Computed values

transition-state theory on r²SCAN+rVV10 gives the reaction Si-C + HCl → Si-Cl + H-C of one molecule with one Si-C bond in H-containing amorphous SiOCN (11 at.% H, simulated as Si40O40N18C10H14) (single bond site chosen for a low-lying transition state (Si–C, 2.03 Å), Si attacked with 1 O, 1 N and 2 C bonded, C leaving with 4 Si bonded at 99°, 115° and 116° to the bond) (remark: not checked against measurements; the glass is a bond-switching model; the highest of 2 saddles; no tunnelling or back reaction) a decadic logarithm of the kinetic prefactor in s⁻¹ with the zero-point vibrational term at 900 °C of 12.3.
transition-state theory on r²SCAN+rVV10 predicts that the reaction Si-CH3 + CH3OH → Si-OCH3 + CH4 of one molecule with one Si-CH3 bond in hydrogenated amorphous silicon carbide (a-SiC:H, 42 at.% H, Si40C44H60 cell) (attack at Si in 4-fold C coordination, breaking a typical 1.86 Å bond to C, which has 3 H and 1 Si nearest neighbors and bond angles of 107°, 113° and 114° with that bond) (remark: not checked against measurements; the glass is a bond-switching model; no tunnelling or back reaction) has a decadic logarithm of the kinetic prefactor in s⁻¹ with the zero-point vibrational term at 900 °C of 12.9.